1. trigonal Ni2AgAl3 [P3m1]: r2SCAN a-axis length 2.777 angstrom, c lattice constant 12.39 angstrom
2. TiNi6Zn [P4/mmm], Cu substituting for Ni (site 2 of 2), 1 in 24: r2SCAN (remark: doubtful: two programs disagree under PBEsol) total magnetic moment per cell 4.423 μB